{"compound": "ordered Ba0.5Sr0.5AgSeF", "space_group": "P4mm", "method": "r²SCAN shifted to the HSE06 gap", "refractive index perpendicular to the c axis at 589 nm": 2.57, "RI at 589 nm (along c)": 2.41}
{"compound": "K2HgAuCl6", "space_group": "C2/m", "method": "r²SCAN+rVV10 shifted to the HSE06 gap", "refractive index n along [010] at λ = 589 nm": 1.23, "refractive index n at 58° from [100] (λ = 589 nm)": 1.85, "n (λ = 589 nm, E at 32° to c)": 1.99}
{"compound": "TlPb2PuCl8", "space_group": "Pmmm", "method": "r²SCAN+rVV10 shifted to the HSE06 gap", "refractive index at 589 nm for light polarized along a": 1.93, "refractive index n along [010] at λ = 589 nm": 1.95, "RI at 589 nm (along c)": 1.95}
{"compound": "C14H14BrNO4", "space_group": "P21", "method": "r²SCAN+rVV10 shifted to the HSE06 gap", "n (λ = 589 nm, E at 5° to c)": 1.70, "refractive index n along [010] at λ = 589 nm": 1.73, "589 nm index of refraction with vibration direction approximately normal to (100)": 1.75}
{"compound": "Zn(NO3)2", "space_group": "R-3", "method": "r²SCAN shifted to the HSE06 gap", "refractive index perpendicular to the c axis at 589 nm": 1.75, "RI at 589 nm (along c)": 1.69}
{"compound": "Ca3AlAs3", "space_group": "Pnma", "method": "r²SCAN shifted to the HSE06 gap", "refractive index at 589 nm for light polarized along a": 3.38, "refractive index n along [010] at λ = 589 nm": 3.39, "RI at 589 nm (along c)": 3.39}
{"compound": "SrTaO2N", "space_group": "C2221", "method": "r²SCAN shifted to the HSE06 gap", "refractive index at 589 nm for light polarized along a": 2.33, "refractive index n along [010] at λ = 589 nm": 2.71, "RI at 589 nm (along c)": 2.93}
{"compound": "Rb2SnAsH", "space_group": "P21/m", "method": "r²SCAN+rVV10 shifted to the HSE06 gap", "n (λ = 589 nm, E at 43° to c)": 2.37, "refractive index n at 31° from [100] (λ = 589 nm)": 2.74, "refractive index n along [010] at λ = 589 nm": 3.44}
{"compound": "Cs2(SH)Cl", "space_group": "P4/nmm", "method": "r²SCAN+rVV10 shifted to the HSE06 gap", "refractive index perpendicular to the c axis at 589 nm": 1.77, "RI at 589 nm (along c)": 1.80}
{"compound": "Cs2CeHoSe4", "space_group": "P-3m1", "method": "r²SCAN+rVV10 shifted to the HSE06 gap", "refractive index perpendicular to the c axis at 589 nm": 2.18, "RI at 589 nm (along c)": 2.10}
{"compound": "Rb2Hg2IrO6", "space_group": "P-1", "method": "r²SCAN shifted to the HSE06 gap", "n (λ = 589 nm, E at 25° to c)": 2.29, "refractive index at 589 nm in a direction 26° from the b axis": 2.70, "refractive index n at 9° from [100] (λ = 589 nm)": 3.83}
{"compound": "Ru4O3F9", "space_group": "P1", "method": "r²SCAN shifted to the HSE06 gap", "refractive index at 589 nm in a direction 56° from the b axis": 3.32, "refractive index at 589 nm in a direction 37° from the b axis": 2.97, "n (λ = 589 nm, E at 21° to c)": 3.70}
{"compound": "Cs2HgSe2", "space_group": "Pbam", "method": "r²SCAN+rVV10 shifted to the HSE06 gap", "refractive index at 589 nm for light polarized along a": 2.51, "refractive index n along [010] at λ = 589 nm": 2.08, "RI at 589 nm (along c)": 1.94}
{"compound": "Cr2O5", "space_group": "Pmmn", "method": "r²SCAN+U+rVV10 shifted to the HSE06 gap", "refractive index at 589 nm for light polarized along a": 2.36, "refractive index n along [010] at λ = 589 nm": 2.45, "RI at 589 nm (along c)": 2.39}
{"compound": "ZnCo(PO4)(OH)", "space_group": "P-1", "method": "r²SCAN+U shifted to the HSE06 gap", "n (λ = 589 nm, E at 8° to c)": 1.66, "refractive index n at 34° from [100] (λ = 589 nm)": 1.67, "refractive index at 589 nm in a direction 38° from the b axis": 1.69}
{"compound": "PaVCl6", "space_group": "C2/m", "method": "r²SCAN+U+rVV10 shifted to the HSE06 gap", "refractive index n along [010] at λ = 589 nm": 1.79, "n (λ = 589 nm, E at 34° to c)": 1.87, "refractive index n at 51° from [100] (λ = 589 nm)": 1.90}